First-principles data

| Formula | Case | Method | Remark | Result |
|---|---|---|---|---|
| clean TiN(100) | N atom (in C12H29N3Ta; bonded to 2 C and Ta) of the adsorbed product of the step Ta(NtBu)(NEt2)3 → Ta(NtBu)(NEt2)2* + NEt2*, coverage 0.86 × 10¹⁴ cm⁻² | r2SCAN ΔSCF on r2SCAN+rVV10 geometries | not checked against measurements; the product may have lower forms | initial-state part of the N 1s shift (relative to N bonded to 2 C and Ta in gaseous Ta(NtBu)(NEt2)3, after adding the adsorbate-free surface's work function) 0.80 eV |
| bare GaN(10-10) | surface N atom (bonded to 3 Ga, and to F of the adsorbate; 0.1 Å below the adsorbate-free surface's top heavy atom) beside reacted SF6 (split into F3S (on N), F (on N) and 2 × F (on Ga)), coverage 1.01 per nm² | r2SCAN ΔSCF on r2SCAN+rVV10 geometries | its lab check passed, but had no case like this; other products may be lower | N 1s initial-state shift vs. the substrate line 1.97 eV |
| aminated monoclinic HfO2(001) (bridging NH2: 3.8 nm⁻², bridging OH: 3.8 nm⁻²) | N atom (in F2N; bonded to 2 F, and to N of the surface) of reacted NF3 (split into F2N (on N) and F (on Hf)), coverage 0.95 × 10¹⁴ cm⁻² | r2SCAN ΔSCF on r2SCAN+rVV10 geometries | not checked against measurements; the surface is metastable, as it has a lower form; other products may be lower | N 1s initial-state shift vs. N bound to 3 F in NF3(g) -2.17 eV |
| bare Co(0001) | N atom (bonded to 3 C; one of 2 alike) of intact adsorbed 1,3-dimethylimidazol-2-ylidene, coverage 1.19 per nm² | r2SCAN ΔSCF on r2SCAN+rVV10 geometries | not checked against measurements | initial-state part of the N 1s shift (relative to N bonded to 3 C in gaseous IMe, after adding the adsorbate-free surface's work function) 2.23 eV |
| bare Cu(111) | N atom (in C8H24N4Ta; bonded to 2 C and Ta; one of 4 alike) of the adsorbed product of the step Ta(NMe2)5 → Ta(NMe2)4* + NMe2*, coverage 1.14 per nm² | r2SCAN ΔSCF on r2SCAN+rVV10 geometries | not checked against measurements; the product may have lower forms | initial-state part of the N 1s shift (relative to N bonded to 2 C and Ta in gaseous Ta(NMe2)5, a mean over 5 such atoms, after adding the adsorbate-free surface's work function) 2.84 eV |